* Ga2PSb in P-4m2, +3% biaxial strain in the (001) plane, other dimensions held: PBE+D3(BJ) (remark: without LO-TO splitting) highest Γ-point phonon frequency 305 1/cm
* Ba3Mg2Zr3Sb10 in Amm2, #38: PET-MAD-S 1.6 (machine-learned potential) (remark: without LO-TO splitting) highest Γ-point phonon frequency 259 1/cm